| Formula | Space group | Theory | Reflection dip wavelength λ_dip [nm] | Reflectance at the dip minimum [%] |
|---|---|---|---|---|
| Mg₅Pt₂Bi₂ | Cmce | r2SCAN | 620 | 63 |